LaAu4Zn9 [I4/mcm] by r2SCAN => free-carrier plasma energy without interband screening 4.03 eV, lowest principal unscreened plasma frequency 3.97 eV, energy of the lowest-lying plasmon 11.03 eV, negative of the ratio of the real to the imaginary part of the permittivity at 633 nm 0.48, solar energy absorption of an opaque layer 34 %, daylight transmission at 10 nm thickness 22 %
Ag2RhMg [#123] by r2SCAN => free-carrier plasma energy without interband screening 5.32 eV, lowest principal unscreened plasma frequency 4.97 eV, negative of the ratio of the real to the imaginary part of the permittivity at 633 nm 0.19, solar energy absorption of an opaque layer 40 %, daylight transmission at 10 nm thickness 26 %, width of the hyperbolic region 0.00 eV
AuRhMg4 [#12] by r2SCAN => free-carrier plasma energy without interband screening 5.67 eV, lowest principal unscreened plasma frequency 5.17 eV, energy of the lowest-lying plasmon 10.12 eV, negative of the ratio of the real to the imaginary part of the permittivity at 633 nm 0.30, solar energy absorption of an opaque layer 32 %, daylight transmission at 10 nm thickness 26 %
Pd3NiP2 [#72] by r2SCAN => free-carrier plasma energy without interband screening 4.05 eV, lowest principal unscreened plasma frequency 3.44 eV, energy of the lowest-lying plasmon 17.79 eV, negative of the ratio of the real to the imaginary part of the permittivity at 633 nm 0.10, solar energy absorption of an opaque layer 44 %, daylight transmission at 10 nm thickness 38 %